First-principles data

With WC, we obtain for MoNbB4 in No. 191 (2/2 superlattice) a theoretical band gap of 0.0 eV. Calculations on LN-type TiZnO3 with HSE06 yield a theoretical band gap of 4.6 eV. Experimentally, TiZnO3 (R-3) has a band gap of 3.06 eV. Calculations on CdMgRbCsSb2 in No. 25 (1/1 superlattice) with HSEsol yield a theoretical band gap of 0.8 eV. With MS2, we obtain for β-MoGe2 a theoretical band gap of 0.0 eV. Experimentally, MoGe2 (phase not stated) has a band gap of 0 eV (metallic, no gap). Calculations on InNi4Sb in No. 216 with M06-SX yield a theoretical band gap of 0.0 eV. With v2-sregTM, we obtain for LaWFe in Imma a theoretical band gap of 0.0 eV. With mBEEF, we obtain for Hg2CuBS4 in No. 82 a theoretical band gap of 0.5 eV. With HSE06, we obtain for InScO3 in No. 161 a theoretical band gap of 4.5 eV. With HSE06+D3, we obtain for a 2D slab of NiO2 (bilayer, 0° twist, O atop Ni) a theoretical band gap of 2.9 eV. With LDA, we obtain for SnAl4Ca2Ge in No. 65 a theoretical band gap of 0.0 eV. Calculations on Ba2CPNI2 in No. 8 with evGW0@r2SCAN yield a theoretical band gap of 4.6 eV. With LC-ωPBE, we obtain for LiNbRuPb in F-43m a theoretical band gap of 5.2 eV.